Calculated properties

Calculations on monoclinic double perovskite Sr₂InNbO₆ with HSE06 (remark: of the electrons alone, at long wavelengths) yield an optical refractive index of 2.02 and a birefringence of 0.00805.